DFT results

Calculations on Sn on Ga's site in BaGa2Si2O8 in C2/c (site 8f at 0.08 0.12 0.53) with r2SCAN with HSE06 band edges yield a ZPL energy for hole capture by the 0 charge state of 4.20 eV, a lattice relaxation energy for hole capture by the 0 charge state of 1.89 eV, a mean phonon energy Eph for capture of a hole by the 0 charge state of 57 meV, a PL peak position for radiative hole capture by the 0 charge state of 2.31 eV and a PL FWHM (300 K, hole capture, initial charge 0) of 0.86 eV.
Calculations on the point defect W_Ta in TaRhSr2O6 in No. 87 with r2SCAN with HSE06 band edges yield a ZPL energy for hole capture by the 0 charge state of 2.33 eV, a lattice relaxation energy for hole capture by the 0 charge state of 0.40 eV, a mean phonon energy Eph for capture of a hole by the 0 charge state of 59 meV, a PL peak position for radiative hole capture by the 0 charge state of 1.93 eV and a PL FWHM (300 K, hole capture, initial charge 0) of 0.40 eV.
Calculations on the point defect Cr_i in 2H-molybdenum(IV) sulfide in No. 194 with HSE06 (remark: further charges may be stable) yield a zero-phonon line (ZPL) for electron capture at q = +2 of 1.04 eV, a structural relaxation energy after a defect of charge +2 captures an electron of 0.07 eV, a PL peak position for radiative electron capture by the +2 charge state of 0.97 eV and an emission linewidth at room temperature for electron capture by the +2 charge state of 0.14 eV.
Calculations on the point defect N_Se in stannite CZGSe with HSE06 (remark: further charges may be stable) yield a zero-phonon line (ZPL) for electron capture at q = 0 of 0.73 eV, a structural relaxation energy after a defect of charge 0 captures an electron of 0.19 eV, a ⟨ħω⟩ (e⁻ capture, initial q = 0) of 37 meV, a PL peak position for radiative electron capture by the 0 charge state of 0.54 eV and an emission linewidth at room temperature for electron capture by the 0 charge state of 0.25 eV.